DFT results

hexagonal NiY₂Ge₃ (space group P6/mmm, No. 191), point defect Zn(Ni), 1/4 substitution / SCAN+rVV10 / density of states within about 0.4 eV of the Fermi energy: 0.355 states/eV per atom
tetragonal BiIn₂Ti₅ (space group I4/mmm, No. 139), point defect Cd(In), 1/8 substitution / TASK / density of states within about 0.4 eV of the Fermi energy: 0.782 states/eV per atom
LaPd2Al3 (space group P6/mmm), In substituting for Pd, 1 in 12 / hybrid DFT (HSE06) / density of states within about 0.4 eV of the Fermi energy: 0.337 states/eV per atom
Ti5GeSi2 (space group Fmmm), As substituting for Si, 1 in 8 / DFT (PBEsol) / density of states within about 0.4 eV of the Fermi energy: 0.982 states/eV per atom
tetragonal AuPt₉Fe₂ (space group P4/mmm, No. 123), point defect Al(Pt) (site 3 of 4), 1/36 substitution / DFT (r2SCAN) / density of states within about 0.4 eV of the Fermi energy: 0.697 states/eV per atom / degree of spin polarisation around E_F: -14.06 % / total magnetic moment per cell: 38.8 μB / maximum spin magnetic moment on a single atom: 3.580 μB
tetragonal AuPd₉Co₂ (space group P4/mmm, No. 123), point defect Ni(Co), 1/8 substitution / MS0 / density of states within about 0.4 eV of the Fermi energy: 0.836 states/eV per atom / degree of spin polarisation around E_F: -21.80 % / total magnetic moment per cell: 26.85 μB / maximum spin magnetic moment on a single atom: 2.366 μB
rhombohedral AlGa₆AsSb₆ (space group R3m, No. 160), point defect v(Sb) (q = 0) (site 1 of 6), 42-site supercell / GAM / density of states within about 0.4 eV of the Fermi energy: 0.162 states/eV per atom
Co8Si (space group I4/mmm), Fe substituting for Co (next to 11 Co and 1 Si), 1 in 24 / DFT (PBEsol) / density of states within about 0.4 eV of the Fermi energy: 1.143 states/eV per atom / degree of spin polarisation around E_F: -43.01 % / total magnetic moment per cell: 33.31 μB / maximum spin magnetic moment on a single atom: 2.238 μB
orthorhombic Ir₆MnTi₅ (space group Immm, No. 71), point defect Zr(Ti) (next to 8 Ir), 1/10 substitution / DFT (PBEsol) / density of states within about 0.4 eV of the Fermi energy: 0.665 states/eV per atom / degree of spin polarisation around E_F: -9.76 % / total magnetic moment per cell: 3.358 μB / maximum spin magnetic moment on a single atom: 2.439 μB
C15 TiCo2 (space group Fd-3m), Cd substituting for Co, 1 in 16 / DFT (r2SCAN) / density of states within about 0.4 eV of the Fermi energy: 1.062 states/eV per atom / degree of spin polarisation around E_F: -32.30 %
trigonal VW₃S₇Te (space group P3m1, No. 156), point defect Te(S) (q = 0) (site 2 of 7), 36-site supercell / MS0 / density of states within about 0.4 eV of the Fermi energy: 0.119 states/eV per atom / degree of spin polarisation around E_F: -51.72 % / total magnetic moment per cell: 3 μB / maximum spin magnetic moment on a single atom: 0.923 μB
rhombohedral Sc₈C₄N (space group R3̄m, No. 166), point defect Si(C) (site 2 of 2), doped with 25% silicon / DFT (r2SCAN) (remark: doubtful: the average over energy may be far from the value at the Fermi level itself, and can even change the other way) / density of states within about 0.4 eV of the Fermi energy: 0.567 states/eV per atom
tetragonal SnTiK₂O₆ (space group P4mm, No. 99) / DFT (r2SCAN) (remark: doubtful) / density of states within about 0.4 eV of the Fermi energy: 0.368 states/eV per atom
MgLaCuGa (space group F-43m) / r2SCAN+rVV10+SOC / density of states within about 0.4 eV of the Fermi energy: 0.403 states/eV per atom
hexagonal SnTi₃ / r2SCAN+D3(BJ) / density of states within about 0.4 eV of the Fermi energy: 1.079 states/eV per atom
trigonal Pt₂YSrP₂ (space group P3̄m1, No. 164), point defect As(P), 1/8 substitution / DFT (r2SCAN) / density of states within about 0.4 eV of the Fermi energy: 0.293 states/eV per atom
orthorhombic Ti₂NbHfO₈ (space group Pmm2, No. 25) / DFT (r2SCAN) / density of states within about 0.4 eV of the Fermi energy: 0.425 states/eV per atom
ε-Ti₂N, vanadium dopant on a titanium site, doped with 6.25% vanadium / hybrid DFT (HSE06) / density of states within about 0.4 eV of the Fermi energy: 0.348 states/eV per atom
Pt2NiCu9 (space group Cmmm), neutral B interstitial, 24-atom cell / optB86b-vdW / density of states within about 0.4 eV of the Fermi energy: 0.337 states/eV per atom
tetragonal Cu₂LaMg₆ (space group P4/mmm, No. 123), point defect Mn(Cu), doped with 25% manganese / hybrid DFT (HSE06) (remark: doubtful: the k-mesh, or the interpolation on it, may be too coarse) / density of states within about 0.4 eV of the Fermi energy: 0.420 states/eV per atom / degree of spin polarisation around E_F: 0.08 %
Mg2Ir5B2Ge (space group P4/mbm) / SCAN+rVV10 / density of states within about 0.4 eV of the Fermi energy: 0.137 states/eV per atom
orthorhombic Sn₄Zn₃AgCa₂ (space group C222, No. 21) / DFT-LDA / density of states within about 0.4 eV of the Fermi energy: 0.246 states/eV per atom
rhombohedral WSi₄C₅ (space group R3m, No. 160) / r2SCAN+SOC / density of states within about 0.4 eV of the Fermi energy: 0.231 states/eV per atom
trigonal Sn₂Ti₆O (space group P3̄m1, No. 164), point defect Snᵢ (q = 0), 27-site supercell / DFT-LDA / density of states within about 0.4 eV of the Fermi energy: 0.910 states/eV per atom
orthorhombic BiScZrLa₂Sb (space group Imm2, No. 44) / vdW-DF-cx / density of states within about 0.4 eV of the Fermi energy: 1.347 states/eV per atom / energy of mixing ΔE_mix (reference states: La₂Sc₂BiSb and La₂Zr₂BiSb, both in space group I4mm): 28.45 meV atom⁻¹
Y3RuAu2 (space group P4/mmm), neutral Au-on-Y antisite (8-fold site), 24-atom cell / DFT (r2SCAN) / density of states within about 0.4 eV of the Fermi energy: 0.501 states/eV per atom
ScNi2P2 (space group P-3m1), Nb substituting for Sc, 1 in 6 / r2SCAN+SOC / density of states within about 0.4 eV of the Fermi energy: 0.663 states/eV per atom
HfRh2Ga (space group I4/mmm) / mTASK / density of states within about 0.4 eV of the Fermi energy: 0.236 states/eV per atom
orthorhombic Ag₄CaP₂ (space group Cmmm, No. 65), point defect Caᵢ (q = 0), 35-site supercell / hybrid DFT (HSE06) / density of states within about 0.4 eV of the Fermi energy: 0.176 states/eV per atom
orthorhombic AlZn₂Pt₅ (space group Pbam, No. 55), point defect Au(Pt) (next to 1 Al, 7 Pt and 4 Zn), 1/20 substitution / DFT (r2SCAN) / density of states within about 0.4 eV of the Fermi energy: 0.312 states/eV per atom
rhombohedral Nb₂Ta₅C₇ (space group R3̄m, No. 166) / TM / density of states within about 0.4 eV of the Fermi energy: 0.322 states/eV per atom
cubic MnMoV₂ (space group Fm3̄m, No. 225), point defect Zn(Mn), 1/8 substitution / DFT (r2SCAN) / density of states within about 0.4 eV of the Fermi energy: 0.662 states/eV per atom